According to Boltzmann equation in r2SCAN, lithium triniobate (LiNb$_3$O$_8$) (No. 14) has a share of the lattice thermal conductivity that is tunnelling between modes at 300 K by the Boltzmann equation in r2SCAN of 25.37 %, a ratio of the lattice thermal conductivity in r2SCAN at 300 K in the best direction to that in the worst of 1.59, a lattice thermal conductivity in r2SCAN at 300 K in the worst direction of 2.15 W/(m K), a mean width of the phonons, as a share of their frequency, in r2SCAN at 300 K of 3.5 % and a mean lattice thermal conductivity at 300 K by the Boltzmann equation in r2SCAN of 2.70 W/(m K).
According to rev-vdW-DF2, bcc sulfur(VI) fluoride (No. 229) has a net magnetic moment of 0.00 μB per atom.
At the Boltzmann equation in r2SCAN, with Bi's mass set to 59 level, BiNiO(AsO$_4$) (No. 2) (temperature: 300, mass of: Bi, mass: 59.0) (remark: without scattering by spins) shows a lattice thermal conductivity along b at 300 K by the Boltzmann equation in r2SCAN, with one element's mass changed of 5.27 W/(m K) and a lattice thermal conductivity along c at 300 K by the Boltzmann equation in r2SCAN, with one element's mass changed of 5.72 W/(m K).
According to G0W0@r2SCAN, filled skutterudite CaOs$_4$Sb$_{12}$ (No. 204) has a lifetime of electrons at 2 eV by G0W0 of 12.1 fs, an inelastic mean free path of electrons at 2 eV by G0W0 of 2.6 nm, an inelastic mean free path of electrons at 5 eV by G0W0 of 1.3 nm, a lifetime of holes at 2 eV by G0W0 of 3.6 fs and an inelastic mean free path of holes at 2 eV by G0W0 of 1.2 nm.